formula	case	method	remark	harmonic wavenumber [cm-1]
α-cristobalite SiO2(101) with 4.9 single silanols per nm²	band of the bend of OH bonded to Si (mixed with the Si-O stretch of OH bonded to Si; motion of the slab's own bonds; the higher in wavenumber of 2 such; one mode per cell) at the reacting site after the step O-HfCl3* + iPrOH → O-HfCl2(OiPr)* + HCl (earlier: HfCl4 binds at O-H and loses Cl as HCl), 1.6 nm² cell	r2SCAN+rVV10	such values missed their lab check in r2SCAN+rVV10; the product may have lower forms	978